Computed values

crystal	space group	system	functional	vacancy-induced Δμ_tot [μB]
liebenbergite (Ni2SiO4)	-	neutral vacant oxygen site (VO)	r2SCAN+U	0.00
Al2Hf5N3	R-3m	neutral N vacancy	DFT-r2SCAN	0.00
YInSe2	R-3m	neutral In vacancy	DFT-r2SCAN	0.00
Na2Zn11Mo12O48	P1, #1	neutral vacant zinc site (VZn)	r2SCAN+U	0.00
Sr2RhZn	P21/m	neutral Zn vacancy	DFT-r2SCAN	0.00
Pb3As2	R-3m, #166	neutral vacant lead site (VPb)	r2SCAN+rVV10	0.00
Y4HfN4	R-3m, #166	neutral vacant nitrogen site (VN)	DFT-r2SCAN	0.00
GeSiO4	P3121	neutral O vacancy	DFT-r2SCAN	0.00
Y2PtS	Cmcm, #63	neutral vacant sulfur site (VS)	DFT-r2SCAN	0.00
SbO(PO4)	C2/c, #15	neutral vacant antimony site (VSb)	r2SCAN+rVV10	1
La3AgSiSe7	P6_3, #173	neutral vacant lanthanum site (VLa)	r2SCAN+rVV10	0.00
orthorhombic Cr2Mo3O12	-	neutral vacant molybdenum site (VMo)	r2SCAN+U	2
ordered Mg0.75Cd0.25O	Pmn2_1, #31	neutral vacant oxygen site (VO)	DFT-HSE06	0.00
MnFeSiO4	Pnma, #62	neutral vacant oxygen site (VO)	r2SCAN+U	0.00
Hf5Ga3	P6_3/mcm, #193	neutral vacant hafnium site (VHf)	DFT-r2SCAN	-3.68
CuAlGeTe4	I-4, #82	neutral vacant tellurium site (VTe)	r2SCAN+rVV10	0.00